At the r2SCAN+rVV10 level, an inhibitor layer of 2,2,6,6-tetramethyl-3,5-heptanedione (enol) (bound by Hthd → C11H19O2* + ½ H2) on bare TiN(100) (1.78 nm² cell, 0.6 molecules per nm²) shows a mean length of the O-Ti bonds to the surface of 1.96 Å, a mean Bader charge of a molecule's largest adsorbed fragment of -0.89 e and a change in the cell's dipole moment from the uninhibited surface (positive if its positive end points outward) of 0.06 e Å.